Simulation summary

Calculations on gaseous GaHF2 (name: difluorohydridogallium) with ωB97M-V//ωB97X-D3(BJ) (remark: not checked against measurements) yield an IP_ad (cation rearranges during geometry optimization) of 10.08 eV, an electron affinity E(optimized neutral) − E(optimized anion) of 0.97 eV and a negative-ion vertical detachment energy of 2.14 eV.

Calculations on gaseous BMe2 (name: dimethylboron) with r2SCAN-D4//ωB97X-D3(BJ) yield an adiabatic ionization energy (AIE) of 6.11 eV.

With ωB97M-V//ωB97X-D3(BJ), we obtain for gaseous YCl2(CO) (name: carbonyldichloroyttrium) (remark: not checked against measurements) an adiabatic ionization energy (AIE) of 6.48 eV.

With ωB97M-V//ωB97X-D3(BJ), we obtain for gaseous OsO3F2 (name: difluorotrioxoosmium) (remark: not checked against measurements; the double hybrid and the other functionals disagree) an adiabatic ionization energy (AIE) of 12.21 eV and a negative-ion vertical detachment energy of 4.56 eV.

With PBE0-D3(BJ)//ωB97X-D3(BJ), we obtain for gaseous GaH2(NHtBu) (name: (tert-butylamido)dihydridogallium) (remark: not checked against measurements) an adiabatic ionization energy (AIE) of 7.97 eV.

Calculations on gaseous TaCl3(OSiH3) (name: trichloro(siloxo)tantalum) with ωB97M-V//ωB97X-D3(BJ) (remark: not checked against measurements) yield an adiabatic ionization energy (AIE) of 6.60 eV.

With CCSD(T)//ωB97X-D3(BJ), we obtain for gaseous BHF2 (name: difluoroborane) (remark: not checked against measurements; DFT may falsely share the charge between the ion's pieces) an adiabatic ionization energy (the cation is much stretched) of 13.02 eV.

Calculations on gaseous Ni(PH3) (name: (phosphine)nickel) with B2GP-PLYP-D3(BJ)//ωB97X-D3(BJ) (remark: not checked against measurements) yield an adiabatic ionization energy (AIE) of 7.22 eV and a negative-ion vertical detachment energy of 0.99 eV.

With PBE0-D3(BJ)//ωB97X-D3(BJ), we obtain for gaseous PdF4 (name: palladium tetrafluoride) (remark: not checked against measurements; a ground state's spin is unsure) an adiabatic ionization energy (cation is a weakly bound complex of fragments) of 13.41 eV.

Calculations on gaseous OsOF3 (name: trifluorooxoosmium) with B2GP-PLYP-D3(BJ)//ωB97X-D3(BJ) (remark: not checked against measurements) yield an adiabatic ionization energy (AIE) of 10.48 eV, a vertical first electron affinity of 2.98 eV and an electron affinity E(optimized neutral) − E(optimized anion) of 3.48 eV.

With ωB97M-V//ωB97X-D3(BJ), we obtain for gaseous NiCl2(thf) (name: dichloro(tetrahydrofuran)nickel) (remark: not checked against measurements; DFT may falsely share the charge between the ion's pieces) an adiabatic ionization energy (cation is a weakly bound complex of fragments) of 8.56 eV.

With ωB97M-V//ωB97X-D3(BJ), we obtain for gaseous Co(NO) (name: nitrosylcobalt) (remark: not checked against measurements; the double hybrid and the other functionals disagree; a ground state's spin is unsure; spin-contaminated; lacks the spin-orbit correction) an adiabatic ionization energy (AIE) of 7.10 eV.